First-principles data

1. ordered Cd0.75Hg0.25S (Pm-3m, cubic): r2SCAN meta-GGA volume per atom 20.6 Å³/atom
2. Al2GaPN2 (C2, monoclinic): optB88-vdW (remark: doubtful: it includes the strain energy of another functional's geometry) ΔE_mix vs. Immm Al2GaP3 and Immm Al2GaN3 276.5 meV/atom
3. RuIrCu2Al8 (P422, tetragonal), Zn substitutional on Cu (Zn_Cu) (next to 8 Al and 2 Ru), site fraction 1/8: r2SCAN meta-GGA cell length a 5.989 Å, unit-cell parameter c 5.062 Å, average distance from the impurity site to the 10 nearest atoms 2.583 Å, atomic volume change ΔΩ/Ω0 0.174 %
4. Nb4CoIr3Pb4 (P-43m, cubic): HSE06 hybrid DFT average electron effective mass 0.39 mₑ
5. Sc4Al3N7 (Cm, monoclinic), C substitutional on N (C_N) (site 4 of 7), site fraction 1/21: r2SCAN meta-GGA cell length a 10.13 Å, unit-cell parameter b 3.063 Å, unit-cell parameter c 9.223 Å, average distance from the impurity site to the 6 nearest atoms 2.205 Å, atomic volume change ΔΩ/Ω0 0.597 %
6. Sr2AuAg3Al4 (C222, orthorhombic), Si substitutional on Al (Si_Al) (site 2 of 3), site fraction 1/12: optB88-vdW (remark: doubtful: it includes the strain energy of another functional's geometry) substitutional energy 0.52 eV
7. ZnInAsSe (R3m, rhombohedral), (11-20) slab, 4.2 Å thin film: r2SCAN meta-GGA CBM depth below vacuum 3.39 eV
8. zircon (ZrSiO4), W substitutional on Zr (W_Zr), site fraction 1/8: PBEsol+SOC (remark: doubtful: the moment doesn't fit the electron count, so bands are partly filled on this k-mesh) net spin magnetization integrated over the cell 1.836 μB, largest local spin magnetic moment μ_spin 1.334 μB, magnitude of the largest atomic orbital magnetic moment 0.811 μB
9. Si7Ge3Sn4 (P1), neutral Ge vacancy (next to 3 Si and 1 Sn), 28-atom cell, from the pure elements: mBEEF (remark: doubtful: it includes the strain energy of another functional's geometry) formation energy E_f 1.30 eV
10. LaTi2Ga4, (100) film, ca. 14 Å thick, in the ordered crystal's own setting, outermost Ga sites occupied by Al: r2SCAN meta-GGA vacuum work function 4.26 eV
11. ScInAl (P-6m2, hexagonal): HSE06 hybrid DFT (remark: doubtful: it includes the strain energy of another functional's geometry) heat of formation -0.40 eV per atom
12. ZrVAg (P4/nmm, tetragonal): r2SCAN-L D(E) averaged from about 0.4 eV below to about 0.4 eV above EF 0.921 states/eV per atom
13. rock-salt InP (Fm-3m, cubic), S substitutional on P (S_P), site fraction 1/16: DFT (PBEsol) substitutional energy -1.41 eV
14. Co3PdNi2 (P3m1, trigonal), (11-20) slab, 5.1 Å thin film: r2SCAN+rVV10 vacuum work function 4.49 eV
15. hcp Fe, Sn at a substitutional site (Sn_Fe), site fraction 1/36: DFT (PBEsol) (remark: doubtful: it relaxed to a cell whose proportions differ from the given one's by over 8%) D(E) averaged from about 0.4 eV below to about 0.4 eV above EF 1.207 states/eV per atom, spin polarization near the Fermi level 1.53 %, net spin magnetization integrated over the cell 4.006 μB, largest local spin magnetic moment μ_spin 1.159 μB
16. Pd2Ni12Ge7 (P-6, hexagonal), neutral Ge vacancy (V_Ge) (site 3 of 3), simulation box of 42 atoms: optB88-vdW D(E) averaged from about 0.4 eV below to about 0.4 eV above EF 0.581 states/eV per atom
17. MgGa2 (P63/mmc, hexagonal), (0001) slab, 3.4 Å thin film: optB88-vdW D(E) averaged from about 0.2 eV below to about 0.2 eV above EF 1.364 states/eV per atom
18. Ta2Mo (I4/mmm, tetragonal), neutral antisite Ta on the Mo sublattice (Ta_Mo), simulation box of 27 atoms: HSE06 hybrid DFT D(E) averaged from about 0.4 eV below to about 0.4 eV above EF 0.821 states/eV per atom
19. Mg7PdC4 (Fd-3m, cubic), two widely spaced dopants: r2SCAN meta-GGA (remark: doubtful) energy of the pair relative to the two isolated defects -1.028 eV
20. ZnAs2 (P43212), (001) surface, 9.7 Å film: HSE06 hybrid DFT ⟨dNN⟩ 2.419 Å, film thickness measured between the outermost atomic centers 7.960 Å, smallest interatomic separation 2.399 Å
21. Ga5AlAsSb5 (P3m1, trigonal), Cd substitutional on Ga (Cd_Ga) (site 2 of 5), site fraction 1/15: SevenNet-0 (machine-learned potential) substitutional energy 0.20 eV
22. ordered Mg0.5Cd0.5Zr3 (Cmmm, orthorhombic): r2SCAN meta-GGA D(E) averaged from about 0.4 eV below to about 0.4 eV above EF 0.941 states/eV per atom, G_VRH 43.74 GPa, Young's modulus E in the Hill approximation 112.7 GPa, ΔE_mix vs. I4/mmm MgZr3 and I4/mmm CdZr3 2.978 meV/atom, ν_VRH 0.288, isotropic aggregate VP 4.804 km s⁻¹
23. SrLa4Se5 (I4/mmm), (100) surface, 8.5 Å film: HSE06 hybrid DFT calculated electronic band gap 0.00 eV
24. ordered PuSe0.5S0.5 (P4/mmm, tetragonal): DFT (PBEsol) net magnetic moment μ 2.82 μB per atom